{"formula": "monoclinic KBPO4F", "sg": "#9", "xc": "HSE06", "computed minimum direct band gap [eV]": 8.24}
{"formula": "orthorhombic ScB3O6", "sg": "#72", "xc": "r2SCAN", "shear modulus G [GPa]": 74, "Young's modulus (Y) [GPa]": 193}
{"formula": "triclinic Bi2O2(SO3)", "sg": "#1", "case": "(20-1) face", "xc": "r2SCAN", "E_surf [J/m²]": 0.41}
{"formula": "trigonal MnCo2Ga3", "sg": "#164", "xc": "r2SCAN", "crystal density [g cm⁻³]": 8.47, "formation energy with respect to competing phases [meV/atom]": 92, "cohesive energy (E_coh) [eV/atom]": 3.67, "D(E_F) [per eV per atom]": 0.39}